Computed values

We ran DFT-LDA on HfIn2 [Cmmm] (remark: doubtful: it includes the strain energy of another functional's geometry) and found that its energy of formation is -0.21 eV/atom.
When Sc3Ir2Co [Cmmm] is calculated with PET-OMat-S (machine-learned potential), the energy of formation is -0.81 eV/atom.
When In2Al4AsPSb4 [Cm] is calculated with r2SCAN meta-GGA, the energy of formation is -0.27 eV/atom.
We ran MACE-MPA-0 (machine-learned potential) on Zr3Ni4SiGe3 [Imm2] and found that its energy of formation is -0.74 eV/atom.
We ran SG4 on Ti3Ru3Ir2PtSn3 [Imm2] and found that its energy of formation is -0.61 eV/atom.
We ran RPA@r²SCAN on Cu3AgSb4 [Cm] (remark: doubtful: it includes the strain energy of another functional's geometry) and found that its energy of formation is 0.13 eV/atom.
We ran PET-OMat-S (machine-learned potential) on Sc6Zr2Ag [P-62m] and found that its energy of formation is -0.06 eV/atom.
We ran PET-OMAD-S (machine-learned potential) on Ag4Zn2Ga5 [C2/m] and found that its energy of formation is -0.03 eV/atom.
We ran DFT (PBEsol) on Zr2TaSi2 [P4/mbm] and found that its energy of formation is -0.90 eV/atom.
When In3Al3GaP2As5 [Cm] is calculated with MACE-MPA-0 (machine-learned potential), the energy of formation is -0.36 eV/atom.
When ScAgGa [P-6m2] is calculated with PET-OMAD-S (machine-learned potential), the energy of formation is -0.49 eV/atom.
We ran PET-MAD-S 1.6 (machine-learned potential) on Al2Ga2NPAs2 [C2] and found that its energy of formation is -0.54 eV/atom.
We ran HSE06 hybrid DFT on TaFeAs [P-62m] (remark: doubtful: the cell isn't fully relaxed) and found that its energy of formation is -0.19 eV/atom.
When ZrTa2Al4 [I4/mmm] is calculated with r²SCAN+SOC, the energy of formation is -0.43 eV/atom.
We ran AM05 on Ti2TaSi2 [P4/mbm] (remark: doubtful: it includes the strain energy of another functional's geometry) and found that its energy of formation is -0.86 eV/atom.
We ran SevenNet-0 (machine-learned potential) on Zr3Pd4Sb2As2 [I-42m] and found that its energy of formation is -0.71 eV/atom.